Calculated properties

Formula	Space group	Functional	Volume [Å3/atom]
Ca7AgV8O16	C2, monoclinic	DFT (r2SCAN)	11.4